Compound & Symmetry & Functional & Remark & Formation energy per atom [eV atom⁻¹] \\
\hline
ordered Mg$_{0.5}$Hg$_{0.5}$Te & R3m & rVV10 & doubtful: it includes the strain energy of another functional's geometry & -0.4 \\